With HSE, we obtain for P on O's site in monoclinic HfO2 (space group P21/c) (on the O site with 3 Hf neighbours at a mean 2.08 Å, net spin 1 μB at charge +2 and 0 μB at charge +1, in a metastable form at charge +1) (remark: it has rearranged away from the named sites; one charge is never the lowest (negative U); the host also self-traps holes; such energies were too low in their lab check) a vertical emission energy if radiative (hole capture at charge +1) of 1.68 eV and a vertical photoionization energy (hole release from charge +2) of 3.63 eV.